GGA-PBEsol run on Sr4PN3 (Cm) (remark: doubtful: the cell and its end members may not have kept one structure) finished: energy of mixing ΔE_mix (reference states: SrN and SrP, both in space group C2/m) = 21.76 meV atom⁻¹